DFT results

Within r2SCAN, Σ3 (111)[1-10] symmetric tilt grain boundary of CsCl-structured RuAl with substitutional Ag on Ru sites (6.49 solute atoms/nm²) (remark: the solute's site lies off the boundary plane) is found to have a closest Ag-Al approach of 2.66 Å, a closest Ag-Ru approach of 2.92 Å, an Ag solute Bader net charge of -0.90 e and an expansion normal to the boundary relative to the clean boundary of 0.18 Å.